Computed values

## Sc15VRu8OsPt7 (space group #8)
DFT (r2SCAN) results
D_calc: 9.68 g/cm3
formation energy ΔEcp relative to the most competing phases: 49 meV atom⁻¹
atomization energy per atom: 6.03 eV per atom
electronic density of states at the Fermi level N(EF): 0.25 per eV per atom